First-principles data

According to r2SCAN, near-interface oxygen vacancy in a-Al₂O₃/a-InGaZn₄O₇ (interface 1, depth 3.7 Å into a-InGaZn₄O₇, CN(In) = 1, CN(Zn) = 3) (remark: one site in one model; the glass itself may hold the carrier; not converged with the cell's size; a lower structure may be missing; the same calculation in HSE06 missed its lab check) has a transition level above valence band of amorphous InGaZn4O7 (+2/0) of 1.11 eV.

According to TASK, N-decorated O vacancy near the interface of amorphous HfO₂ on amorphous InGaZn₄O₇ (a-InGaZn₄O₇ side of interface 2, d = 0.9 Å) (remark: one site in one model; includes a wider rearrangement of the stack; the same calculation in HSE06 missed its lab check) has a transition level above valence band of amorphous InGaZn4O7 (+4/-1) of 1.18 eV.